According to r²SCAN+rVV10, a shorted capacitor of wurtzite Al0.75Y0.25N (0001) between Nb-ended NbN(111) electrodes (8 cation planes thick, ordered alloy with zigzag chains of the rarer cation, rock-salt NbN strained to fit the film, abrupt single-domain model, at the interface that the polarization points away from) (remark: not checked against measurements; the electrode is strained by up to 7.4%; an electrode reconstructed) has an areal number density of film N to electrode Nb contacts of 10.7 per nm², a closest N(film)···Nb(electrode) contact of 2.02 angstrom, an average N–Nb contact length (N in the film, Nb in the electrode) of 2.09 angstrom, an areal number density of film Al to electrode Nb contacts of 24.2 per nm², a closest Al(film)···Nb(electrode) contact of 3.03 angstrom and an average Al–Nb contact length (Al in the film, Nb in the electrode) of 3.24 angstrom.
At the r²SCAN+rVV10 level, a wurtzite-phase AlN(0001) film with top and bottom NbN(110) electrodes shorted together (8 cation planes thick, rock-salt NbN strained to fit the film, abrupt single-domain model, at the interface that the polarization points toward) (remark: not checked against measurements) shows an areal number density of film N to electrode Nb contacts of 2.4 per nm², a closest N(film)···Nb(electrode) contact of 2.76 angstrom and an average N–Nb contact length (N in the film, Nb in the electrode) of 2.77 angstrom.
At the r²SCAN+rVV10 level, a shorted capacitor of wurtzite Ga0.67Sc0.33N (0001) between Nb-ended NbN(111) electrodes (8 cation planes thick, ordered alloy with zigzag chains of the rarer cation, rock-salt NbN strained to fit the film, abrupt single-domain model, at the interface that the polarization points away from) (remark: not checked against measurements; the electrode is strained by up to 6.2%) shows an areal number density of film N to electrode Nb contacts of 10.6 per nm², a closest N(film)···Nb(electrode) contact of 2.08 angstrom, an average N–Nb contact length (N in the film, Nb in the electrode) of 2.11 angstrom, an areal number density of film Sc to electrode Nb contacts of 10.6 per nm², a closest Sc(film)···Nb(electrode) contact of 3.18 angstrom and an average Sc–Nb contact length (Sc in the film, Nb in the electrode) of 3.19 angstrom.